Sr2Ni3Ge5 in Ibam was studied in DFT-r2SCAN, where its average Sr Bader charge equals 1.34 e, its average Ni Bader charge equals -0.37 e and its average Ge Bader charge equals -0.32 e.

La2Pd3AlSn4 in P-4m2 was studied in DFT-r2SCAN, where its average La Bader charge equals 1.56 e, its average Pd Bader charge equals -0.99 e, its average Al Bader charge equals 1.16 e and its average Sn Bader charge equals -0.33 e.

CoAuSe2 in R-3m, No. 166 was studied in DFT-r2SCAN, where its average Co Bader charge equals 0.61 e, its average Au Bader charge equals 0.04 e and its average Se Bader charge equals -0.33 e.

Within DFT-r2SCAN, Au3GaAl in Pmmn, No. 59 is found to have an average Au Bader charge of -0.88 e, an average Ga Bader charge of 0.63 e and an average Al Bader charge of 2.02 e.

Within r²SCAN+rVV10, RbK2TlCl4 in P2/m, No. 10 is found to have an average Rb Bader charge of 0.85 e, an average K Bader charge of 0.85 e, an average Tl Bader charge of 0.72 e and an average Cl Bader charge of -0.82 e.

NbFeGe in Amm2 was studied in DFT-r2SCAN, where its average Nb Bader charge equals 1.05 e, its average Fe Bader charge equals 0.00 e and its average Ge Bader charge equals -1.04 e.

CsV2Br6 in C2/m, No. 12 was studied in r²SCAN+U+rVV10, where its average Cs Bader charge equals 0.88 e, its average V Bader charge equals 1.51 e and its average Br Bader charge equals -0.65 e.

Cu3Al2 in R-3m, No. 166 was studied in DFT-r2SCAN, where its average Cu Bader charge equals -0.90 e and its average Al Bader charge equals 1.34 e.

La3Co2B2N3 in I4/mmm was studied in DFT-r2SCAN, where its average La Bader charge equals 1.75 e, its average Co Bader charge equals -0.16 e, its average B Bader charge equals 0.42 e and its average N Bader charge equals -1.92 e.

MgAl3Ge3 in R-3 was studied in DFT-r2SCAN, where its average Mg Bader charge equals 1.61 e, its average Al Bader charge equals 1.71 e and its average Ge Bader charge equals -2.24 e.

Na3LiPa2S6 in C2/m, No. 12 was studied in DFT-r2SCAN, where its average Na Bader charge equals 0.87 e, its average Li Bader charge equals 0.92 e, its average Pa Bader charge equals 2.24 e and its average S Bader charge equals -1.33 e.

Ti2VFe in P4/mmm, No. 123 was studied in DFT-r2SCAN, where its average Ti Bader charge equals 1.06 e, its average V Bader charge equals -0.55 e and its average Fe Bader charge equals -1.58 e.

Within r²SCAN+rVV10, FrICl2 in R-3m is found to have an average Fr Bader charge of 0.88 e, an average I Bader charge of 0.29 e and an average Cl Bader charge of -0.59 e.

TmCoC in P42/mmc was studied in DFT-r2SCAN, where its average Tm Bader charge equals 1.75 e, its average Co Bader charge equals -0.06 e and its average C Bader charge equals -1.69 e.

Within r²SCAN+rVV10, Sr6SbAs2I3 in C2/m, No. 12 is found to have an average Sr Bader charge of 1.44 e, an average Sb Bader charge of -1.99 e, an average As Bader charge of -2.03 e and an average I Bader charge of -0.87 e.

Within DFT-r2SCAN, Cs2RbCo(CN)6 in P2_1/c, No. 14 is found to have an average Cs Bader charge of 0.91 e, an average Rb Bader charge of 0.90 e, an average Co Bader charge of 1.01 e, an average C Bader charge of 0.86 e and an average N Bader charge of -1.48 e.

Within DFT-r2SCAN, Ca2Ni2Sn in C2/c, No. 15 is found to have an average Ca Bader charge of 1.32 e, an average Ni Bader charge of -0.91 e and an average Sn Bader charge of -0.81 e.

Within r²SCAN+rVV10, C8H10MnN4O6 in P2_1/c, No. 14 is found to have an average Mn Bader charge of 1.57 e, an average C Bader charge of 0.66 e, an average O Bader charge of -1.29 e, an average N Bader charge of -0.81 e and an average H Bader charge of 0.42 e.

Ba3NbF10 in Cmcm, No. 63 was studied in DFT-r2SCAN, where its average Ba Bader charge equals 1.74 e, its average Nb Bader charge equals 2.71 e and its average F Bader charge equals -0.79 e.

Ba8Cu3In4N5 in Immm, No. 71 was studied in r²SCAN+rVV10, where its average Ba Bader charge equals 1.24 e, its average Cu Bader charge equals 0.17 e, its average In Bader charge equals -0.56 e and its average N Bader charge equals -1.64 e.

Within r²SCAN+rVV10, Bi3SiS6 in Cmc2_1, No. 36 is found to have an average Bi Bader charge of 1.31 e, an average Si Bader charge of 2.65 e and an average S Bader charge of -1.09 e.

Within r²SCAN+rVV10, CsCuPS4 in I4/mcm, No. 140 is found to have an average Cs Bader charge of 0.84 e, an average Cu Bader charge of 0.72 e, an average P Bader charge of 1.60 e and an average S Bader charge of -0.79 e.

Ba2Ag2In in P4/mbm, No. 127 was studied in DFT-r2SCAN, where its average Ba Bader charge equals 1.18 e, its average Ag Bader charge equals -0.82 e and its average In Bader charge equals -0.71 e.

Within DFT-r2SCAN, ScNiPt4Ga2 in P4/mmm is found to have an average Sc Bader charge of 1.66 e, an average Ni Bader charge of 0.27 e, an average Pt Bader charge of -0.82 e and an average Ga Bader charge of 0.68 e.